r2SCAN+rVV10 run on WF6/fluorinated w-ZnO(10-10) (11.9 F nm⁻²), coverage 0.75 per nm², intact (remark: the surface is metastable, as it has a lower form; at best metastable, as a reacted form is lower in r2SCAN+rVV10; a bond of the surface opens) finished: distortion energy of the surface on adsorption = 3.15 eV, distortion energy of the adsorbate, E_dist,ads = 3.35 eV, interaction energy of the strained adsorbate and surface in the distortion/interaction analysis = -7.51 eV, adsorption energy contribution from nonlocal vdW correlation = -0.57 eV